Computed values

At the r²SCAN with semicore states level, a Zn atom (bonded to 4 O at 1.87 to 2.24 Å) in amorphous InGaZnO4 of low density (5.24 g/cm³) (defect-free, quenched sample 1) (remark: such values missed their lab check; a learned potential made the glass) shows an electric quadrupole interaction constant C_Q(⁶⁷Zn) of 31.5 MHz. At the ωB97M-V//ωB97X-D3(BJ) level, the reaction NbF5⁺(g) → NbF4⁺(g) + F(g) (remark: not checked against measurements) shows a 0 K dissociation energy of 0.26 eV.